[r2SCAN+rVV10+SOC] SnAsTe3 in R3m, No. 160, 2D slab, 3L: E_vac − E_F = 4.96 eV
[HSE06] Mg2Pt6B in P4/mmm, No. 123, neutral O in an interstitial position, supercell size: 36 atoms: DOS within ~0.4 eV of E_F = 0.470 states/eV per atom
[mBEEF] CdHg2S2Se in C2, neutral Cu interstitial, 24-atom cell, from the pure elements (remark: doubtful: it includes the strain energy of another functional's geometry): E_form = 1.48 eV
[r2SCAN] AuAsTe4 in C2/m, No. 12: a = 12.77 Å, unit-cell edge length b = 4.235 Å, c-axis length = 7.196 Å
[PBEsol] L12 PtNi3 in Pm-3m, (311) surface, 5.4 Å film: DOS within ~0.2 eV of E_F = 1.685 states/eV per atom, near-E_F spin polarization = -66.89 %, largest local magnetic moment (spin contribution) = 0.828 μ_B
[r2SCAN] HgZn3STe3 in Amm2, No. 38, (010) slab, film thickness 21.2 Å: electron affinity = 4.90 eV
[r2SCAN+SOC] HfPt9Zn2 in P4/mmm, No. 123, neutral B in an interstitial position, supercell size: 24 atoms: DOS within ~0.4 eV of E_F = 0.508 states/eV per atom
[HSE06+D3(BJ)] NbMo4SSe9 in Cm: DOS within ~0.4 eV of E_F = 0.273 states/eV per atom
[r2SCAN+rVV10+SOC] Sc3Ru2Cu in P4/mmm, Ni substituting for Ru, 25% Ni: DOS within ~0.4 eV of E_F = 0.555 states/eV per atom
[LDA] Y2Co3Ge in R-3m, No. 166, neutral C in an interstitial position, supercell size: 24 atoms (remark: doubtful: the cells may be in different spin or electronic states, so their differences needn't come from the stated change): DOS within ~0.4 eV of E_F = 0.972 states/eV per atom
[r2SCAN] CsCl-type CoSi in Pm-3m, No. 221, Ti substituting for Co, x_Ti = 25%: DOS within ~0.4 eV of E_F = 0.527 states/eV per atom, near-E_F spin polarization = -27.81 %, total spin magnetic moment of the cell = 1.697 μ_B, largest local magnetic moment (spin contribution) = 0.709 μ_B
[PBEsol] GaSb, (100) film, about 14 Å thick, with P for the outermost Sb (remark: doubtful): E_vac − E_F = 4.49 eV
[HSE06] W2NCl8 in P-1, No. 2, F substituting for Cl (site 4 of 4), 1-in-24 replacement: DOS within ~0.4 eV of E_F = 0.248 states/eV per atom
[rVV10] GeBi2S4 in R-3m, sheet, 1 layer: E_vac − E_VBM = 6.35 eV
[HSE06] Ba5AgZn4 in P4/mmm, (110) surface, 8.5 Å film: computed E_g = 0.00 eV
[r2SCAN] Hf2Ta2C3 in R3m, No. 160, neutral Ta-site vacancy (3-fold site), supercell size: 28 atoms (remark: doubtful: the average over energy may be far from the value at the Fermi level itself, and can even change the other way): DOS within ~0.4 eV of E_F = 0.355 states/eV per atom
[r2SCAN] NiTeO4 in Imma, neutral Li interstitial, 24-atom cell (remark: not the ground state): maximum change in position of a host atom = 0.060 Å
[HISS] YScAs in P4/nmm, (101) surface, 10.8 Å film (remark: doubtful: it includes the strain energy of another functional's geometry): surface energy = 1.65 J m-2
[HSE06] FrKCl2 in R-3m, No. 166, (11-20) slab, film thickness 4.7 Å: computed lowest direct bandgap = 5.523 eV
[r2SCAN+D4] Sr5AgO6 in C2/m, No. 12, (010) slab, film thickness 15.8 Å: E_vac − E_F = 1.92 eV
[PBEsol] ScPd6Sn2 in P-62m, No. 189: average volume per atom = 16.4 Å³ per atom
[HSE06] Zr3CAs in Cmcm: DOS within ~0.4 eV of E_F = 0.327 states/eV per atom
[HISS] CsRbHgSn in Amm2, No. 38, neutral Cs antisite on the Rb site, supercell size: 32 atoms: computed maximum gap around the Fermi energy = 0.644 eV, computed E_gap (HOMO-LUMO) = 0.644 eV
[PBEsol] NiGe in P4/nmm, No. 129: formation energy from the elements = -0.27 eV/atom